[HSE06 on r2SCAN geometries] amorphous Ga-Zn mixed oxide with a molar Ga-to-Zn ratio of 2:1, Zn atom (bonded to 4 O at 1.92 to 2.09 Å), defect-free, melt-quenched sample 1 (remark: such values missed their lab check; a learned potential made the glass): quadrupole coupling C_Q of ⁶⁷Zn = 25.2 MHz
[optB88-vdW//rev-vdW-DF2] dissociation step BOC(CF3)(CHC(CF3)(O))(a) → hfac(a) + B(a) at the (111) face of Rh, hfac: hexafluoroacetylacetonate (remark: the same calculation in rev-vdW-DF2 missed its lab check): activation barrier from the adsorbed reactant = 1.56 eV
[r2SCAN with semicore states] a-In–Ga–Zn–O with cation ratio In:Ga:Zn = 1:1:2, O atom (bonded to 1 In and 2 Ga at 1.80 to 2.09 Å), defect-free, melt-quenched sample 2 (remark: such values missed their lab check; a learned potential made the glass): quadrupole coupling C_Q of ¹⁷O = 3.88 MHz
[DFT (LDA)] perovskite SrTiO3 with 4 Ba for Sr in 8 formula units, one quasi-random cell, (001) film at -2% biaxial strain, space group P42mc, pseudocubic axes a ≤ b, single domain at 0 K and fixed strain (remark: the same calculation in r2SCAN+rVV10 missed its lab check; for one orientation of the dopants; the cell is polar, so this may be a frozen ferroelectric's response; omits the quantum motion that keeps real SrTiO3 non-polar): mean static permittivity = 69.6, static permittivity normal to the film = 35.4, static permittivity along a = 86.8, static permittivity along b = 86.8, static permittivity along c = 35.4
[transition-state theory on optB88-vdW//r2SCAN+rVV10] amorphous Si3N4, surface groups: 4.3 NH2/nm² + 4.3 NH/nm², reaction Mo(CO)6 → MoC6O6(NH2)* (in which the surface's Si-N bond parts, with what it took from the surface in brackets) at a full inhibitor layer of 1,2,4-triazole (bound by triazole + NH2* → C2H2N3* + NH3; 3.4 per nm²), 10 Pa gas pressure, 1.16 nm² cell (remark: not checked against measurements; its edge-sharing tetrahedra may be unusually reactive; one patch of a glass that a learned potential made; the slab has a lower form; with estimated vibrations): log10 of the rate constant of the reaction from the adsorbed state in s⁻¹ (250 °C) = -7.0
[RPBE on rescaled r2SCAN geometries] Al3Sc (Pm-3m, No. 221), migration of the carbon interstitial (remark: not checked against measurements): migration barrier for diffusion in three dimensions (without zero-point energy) = 1.76 eV, migration barrier for diffusion in three dimensions (with zero-point energy from r2SCAN) = 1.73 eV
[DD-r2SCAN] 4H-SiC (P63mc), B on Si's site next to a vacancy of Si, in the lowest form on its migration path (remark: a rival form or path lies close; not checked against measurements): relaxation volume (charge 0) = -13.4 Å³
[r2SCAN+rVV10//rev-vdW-DF2] elementary step SiClF* + * → SiCl* + F* on tetragonal MoSi2(112) with Si termination (remark: not checked against measurements; the surface itself rearranges): reaction energy (each species adsorbed separately) = -0.26 eV
[HSE06-D3//r2SCAN+rVV10] SiMe3Cl adsorbed on Si0.5Ge0.5(100)-(2×1), with one H on each dimer atom, molecular adsorbate, areal density 0.82 nm⁻² (remark: not checked against measurements; one random arrangement of the alloy): adsorption energy (negative if bound) = -0.45 eV
[CCSD(T)//ωB97X-D3(BJ)] the gas-phase ion-pair formation e⁻ + SiCl(OH)2 → SiCl(OH)⁺ + OH⁻ + e⁻ (remark: not checked against measurements): thermochemical threshold energy at 0 K = 11.09 eV
[a mean-field microkinetic model on r2SCAN+rVV10//rev-vdW-DF2 (worse than guessing on published processes)] thermal ALD of TiSi2 on Si-terminated C54-TiSi2(111) from TiF4, then SiCl4, then H2, doses: 10 Pa for 2 s then 100 Pa for 10 s then 100 Pa for 10 s, with 5 s purges (remark: this model missed its lab check; some by-products' volatility is assumed; saturation is unsure, as dense layers rebuild the surface; no growth of TiSi2; that may be false, as this functional puts deposition too far uphill): net Si growth per cycle (200 °C) = 0.00 atoms/nm², net Ti growth per cycle (200 °C) = 0.00 atoms/nm², net Si growth per cycle (300 °C) = 0.00 atoms/nm², net Ti growth per cycle (300 °C) = 0.00 atoms/nm²
[r2SCAN on r2SCAN+rVV10 geometries] bare cubic TaN(100), distorted, surface Ta atom (bonded to 5 N, and to I of the adsorbate; 0.6 Å below the adsorbate-free surface's top heavy atom; one of 2 alike) beside reacted SiH2I2 (split into H2ISi (on Ta) and I (on Ta)), coverage 0.65 per nm² (remark: the thin slab distorts; the surface is metastable, as it has a lower form; other products may be lower): Bader charge of Ta (ground state) = 1.84 e, Bader charge of Ta (with the core hole, counting its charge) = 1.33 e, range of the initial-state Ta 4f7/2 shifts over the like atoms (highest less lowest) = 0.08 eV
[DFT-PBEsol] Co at the Ta-terminated Cu(111)/B1-TaN(111) coincidence interface, one solute atom per 0.72 nm², with TaN strained -2.3% and -2.3% to fit a 13:9 surface-cell match at 13.9° rotation (remark: the same calculation in r2SCAN missed its lab check; an idealized interface, with no sites tried inside the TaN; the partner has distorted; the conductor would break within itself first): Rice-Wang change in the work of separation per solute atom (negative if embrittling) (solute on the TaN fracture surface) = 0.10 eV
[transition-state theory on rev-vdW-DF2//r2SCAN+rVV10] bare Mo(110) surface, reaction [C5H4N]* + Mo(NtBu)2(NMe2)2 → NMe2* + [C5H4N]Mo(NtBu)2(NMe2)* (Mo(NtBu)2(NMe2)2 = bis(tert-butylimido)bis(dimethylamido)molybdenum) at a full inhibitor layer of pyridine (bound by pyridine → C5H4N* + ½ H2; 4.6 per nm²), 10 Pa gas pressure, 1.54 nm² cell (remark: not checked against measurements; from a constrained structure, not a true saddle; with estimated vibrations): log10 of the rate constant of the reaction from the adsorbed state in s⁻¹ (250 °C) = -40.0
[DFT-r2SCAN] amorphous In-Ga oxide (In:Ga = 1:2), Ga atom (neighbours O at 1.78, 1.84 and 1.85 Å; nearest metal In at 2.88 Å; 4.68 Å from the defect) with the most spin in its sphere at an O vacancy holding one H (charge 0; as H on metal; the missing O was bonded to 1 In and 2 Ga; nearest metals Ga at 1.6 Å, Ga at 1.7 Å, In at 2.9 Å, Ga at 3.1 Å and Ga at 3.2 Å) (remark: not checked against measurements; a learned potential made the glass; this method's Ga and In couplings were 30 to 70% too small in two measured radicals; the isotropic part lacks core polarization; this form is never the stable one in HSE06): isotropic ⁶⁹Ga hyperfine coupling = 1564 MHz, principal ⁶⁹Ga hyperfine value (smallest in size) = 1486 MHz, principal ⁶⁹Ga hyperfine value (middle in size) = 1488 MHz, principal ⁶⁹Ga hyperfine value (largest in size) = 1719 MHz
[DFT-PBEsol] polar o-HfO2 with 6.25% of the cations replaced by Gd and 1.56% of the O sites left vacant as compensation, film orientation (001), biaxial strain +1%, alloy model: one Hf30Gd2O63 SQS, domain state: single, tensor axes: 1 = long axis, 3 = P direction from the fluorite reference (remark: not checked against measurements): piezoelectric constant d33,f of a clamped film (along its normal) = -4.54 pm/V
[DFT-r2SCAN] TaC (Fm-3m, No. 225), (111) coherent twin boundary with an anion twin plane (remark: rough): expansion normal to the fault = 0.16 Å
[scalar-relativistic r2SCAN] isolated system of one neutral vanadium atom and one neutral tellurium atom, best candidate found for the electronic ground state: highest occupied orbital energy (0.3 Å apart) = -5.08 eV, highest occupied orbital energy (0.35 Å apart) = -5.57 eV, highest occupied orbital energy (0.4 Å apart) = -5.04 eV, highest occupied orbital energy (0.45 Å apart) = -6.00 eV, highest occupied orbital energy (0.5 Å apart) = -4.99 eV, highest occupied orbital energy (0.6 Å apart) = -4.09 eV
[CCSD(T)//ωB97X-D3(BJ)] TaF2⁻ + NH2 channel of dissociative attachment to TaF2(NH2) in the gas phase (remark: not checked against measurements; a ground state's spin is unsure): thermochemical threshold energy at 0 K = 3.07 eV
[B2GP-PLYP-D3(BJ)//ωB97X-D3(BJ)] reaction SnCl2(OH)(g) + e⁻ → SnCl(OH)(g) + Cl⁻(g) (remark: not checked against measurements): thermochemical threshold energy at 0 K = -1.84 eV
[r2SCAN-D4//ωB97X-D3(BJ)] gas-phase atomization of CO to C + O (remark: not checked against measurements): bond dissociation energy at 0 K = 10.92 eV
[HSE06 on r2SCAN geometries] amorphous In2O3, In atom (neighbours O at 2.01, 2.07, 2.09, 2.13 and 2.61 Å; nearest metal In at 3.33 Å; 2.3 Å from the defect) at an O vacancy (charge +1; the missing O was bonded to 4 In; nearest metals In at 1.9 Å, In at 2.2 Å, In at 2.3 Å, In at 2.6 Å and In at 3.6 Å) (remark: not checked against measurements; a learned potential made the glass; it may ionize in a larger cell; this method's Ga and In couplings were 30 to 70% too small in two measured radicals; the isotropic part lacks core polarization; this form is never the stable one in HSE06): isotropic ¹¹⁵In hyperfine coupling = 164 MHz, principal ¹¹⁵In hyperfine value (smallest in size) = 156 MHz, principal ¹¹⁵In hyperfine value (middle in size) = 158 MHz, principal ¹¹⁵In hyperfine value (largest in size) = 179 MHz
[HSE06 on r2SCAN geometries] amorphous InGaZnO4 with a low mass density of 4.75 g cm⁻³, O atom (bonded to 2 In and 1 Ga; 3.90 Å from the defect) at interstitial H (charge +1; as a hydroxyl; nearest metals Ga at 2.4 Å, In at 2.7 Å, Ga at 3.3 Å, Zn at 3.5 Å and Ga at 3.7 Å) (remark: such values missed their lab check; a learned potential made the glass): quadrupole coupling C_Q of ¹⁷O = 5.97 MHz
[PBEsol on rescaled r2SCAN geometries] Ga2O3 (C2/m, No. 12), (001) cleavage, β-Ga2O3 structure, b < c < a, β = 104°, cleaved between atomic layers 0.71 Å apart, both surfaces O-terminated (remark: not checked against measurements; may depend on the slab's thickness): relaxed work of separation (both faces together, in the 1×1 cell) = 2.51 J/m²